| Crystal | Space group | Functional | Curie temperature [K] | Mean-field critical temperature [K] | Curie–Weiss θ [K] | Spin wave (SW) bandwidth WSW [meV] |
|---|---|---|---|---|---|---|
| C16H20MnN2O18 | P-1 | r2SCAN+U+rVV10 | 0.098 | 0.17 | 0.17 | 0.036 |